formula	system	functional	remark	result
W on Ga's site with added H near the interface of amorphous Al2O3 on β-Ga2O3(-201)	depth 2.3 Å in β-Ga2O3 (from interface 1)	HSE06	one site in one model; the passivant doesn't stay bonded at the defect; its depth differs with its charge; this method missed its lab check	a_iso (183W, atom with the most spin, q = +3) -113.6 MHz
a W vacancy near the interface of amorphous HfO2 on monolayer WSe2	3.2 Å into the monolayer WSe2 from interface 1, at a site bonded to 6 Se	HSE06+D3(BJ)	one site in one model; the carrier is trapped on other atoms nearby; the defect moves or rebonds away from this site; this method missed its lab check	a_iso (183W, atom with the most spin, q = +1) -30.4 MHz
a Se vacancy with added 2 H near the interface of amorphous Al2O3 on monolayer WSe2	1.6 Å into the monolayer WSe2 from interface 1	HSE06+D3(BJ)	one site in one model; this method missed its lab check	a_iso (183W, atom with the most spin, q = -2) 0.0 MHz